First-principles data

[G0W0 with the Bethe-Salpeter equation (from r2SCAN)] fluorite-type BaBr2 (remark: estimated for the indirect exciton, with the direct one at 6.57 eV): calculated G0W0+BSE optical gap = 6.32 eV